At the HSE03 level, Co6 Ga3 Nb2 Ta1 in Immm (remark: doubtful: it includes the strain energy of another functional's geometry) shows a mixing enthalpy with respect to Fm-3m TaCo2Ga and Fm-3m NbCo2Ga of 0.608 meV/atom.